{"formula": "Cl2Mg", "case": "two-dimensional (2D) nanosheet, in-plane εxx = εyy = +0.5%", "xc": "HSE06 hybrid DFT", "calculated minimum vertical band gap [eV]": 7.467, "harmonic mean of the directional hole effective masses [m_e]": 0.987, "energy difference ΔE with respect to the unstrained lattice [meV per atom]": 0.275, "average in-plane stress σ2D (+ tensile, − compressive) [N/m]": 0.236}
{"formula": "GaRu2Sc3", "sg": "#123", "xc": "r2SCAN+D3(BJ)-ATM", "density of states within about 0.2 eV of the Fermi energy [states/eV per atom]": 0.464}
{"formula": "W2MoS4Te2", "sg": "Cm", "case": "-2% uniaxial strain along [010]", "xc": "rev-vdW-DF2", "harmonic mean of the directional hole effective masses [m_e]": 0.969, "energy difference ΔE with respect to the unstrained lattice [meV per atom]": 5.016, "uniaxial stress (+ tensile, − compressive) [GPa]": -3.940}
{"formula": "CuO6SrTe", "sg": "#162", "xc": "PBEsol+DMFT", "largest screened d-shell local moment in the paramagnetic phase [Bohr magnetons]": 0.191, "maximum equal-time d-shell moment [Bohr magnetons]": 0.936, "quasiparticle mass enhancement": 1.162}
{"formula": "A-type O3Tb2", "case": "(0001) plane strained biaxially by +1%", "xc": "PBEsol+SOC", "density of states within about 0.2 eV of the Fermi energy [states/eV per atom]": 2.635, "largest local spin magnetic moment μ_spin [Bohr magnetons]": 5.749, "largest orbital moment magnitude on any atom [Bohr magnetons]": 1.609}
{"formula": "GeI4Li2", "sg": "#139", "xc": "HSE06 hybrid DFT", "conduction-band effective mass [m_e]": 0.14}
{"formula": "fcc Au", "case": "(111) plane strained biaxially by -0.75%", "xc": "DFT (PBEsol)", "imaginary part of the refractive index at 193 nm": 1.385}
{"formula": "AlIn4PSb4", "sg": "#44", "xc": "SCAN+rVV10", "density of states within about 0.2 eV of the Fermi energy [states/eV per atom]": 0.012}
{"formula": "NbS4Y", "sg": "#15", "xc": "r2SCAN meta-GGA", "atomic volume [Å³/atom]": 21.7}
{"formula": "HfS5TeZr2", "sg": "#1", "case": "(001) plane strained biaxially by +1%", "xc": "LC-ωPBE", "calculated Eg [eV]": 6.05}
{"formula": "Ba3Ge2Si2", "sg": "#71", "case": "at 3 GPa", "xc": "DFT (PBEsol)", "atomic volume [Å³/atom]": 26.7}
{"formula": "Pb2SSnTe2", "sg": "#12", "case": "C2/m ordering", "xc": "PET-OMat-S (machine-learned potential)", "S-wave velocity of the polycrystalline material [km s⁻¹]": 1.685, "Debye temperature from elastic constants [K]": 176.7}
{"formula": "Al5Co4Mo", "sg": "#123", "case": "(100) plane strained biaxially by -3%", "xc": "r2SCAN meta-GGA", "calculated Eg [eV]": 0.00}
{"formula": "As3N5", "sg": "#15", "xc": "HSE06 hybrid DFT", "conduction-band effective mass [m_e]": 0.35}
{"formula": "TeSe", "sg": "P63/mmc", "xc": "DFT (PBEsol)", "mass density [g/cm^3]": 6.881, "average nearest-neighbor distance ⟨dNN⟩ [Å]": 2.979, "a [Å]": 3.752, "c [Å]": 8.179, "min. NN distance for Te [Å]": 2.979}
{"formula": "HgIr4Tl3", "sg": "#123", "xc": "SCAN+rVV10", "formation energy [eV atom⁻¹]": 0.76}